* 3C-silicon carbide, Sc_Si: DD-RSH-CAM minimum Sc–C interatomic distance in charge state 0 2.10 Å, Sc displacement from the ideal lattice site, charge state 0 0.12 Å, minimum Sc–C interatomic distance in charge state -1 2.10 Å, Sc displacement from the ideal lattice site, charge state -1 0.01 Å